Computed values

PBE gives InGaAl₂O₆ (R3) (remark: doubtful) a hole mass (harmonic mean over directions) of 2.071 m_e.
r²SCAN+SOC predicts that Ba₂HfPbO₆ (P4/mmm) (ε = +2.4% along [001], all other strain components zero) has a mean electron effective mass of 0.19 m_e.
PBE+D3(BJ) gives Cd2HgBr3I3 (I-4m2) (at 1 GPa) a lattice constant a of 4.867 Å, a lattice constant c of 24.18 Å, a density of 6.065 g/cm³, a mean distance to the nearest neighbour of 2.891 Å, a shortest distance from Br to its first shell of neighbours of 2.839 Å and a longest distance from Br to its first shell of neighbours of 3.441 Å.
PBE predicts that Sr2FePtO6 (P4/mmm) has a lattice constant a of 3.978 Å, a lattice constant c of 7.842 Å, a density of 6.987 g/cm³ and a mean distance to the nearest neighbour of 2.111 Å.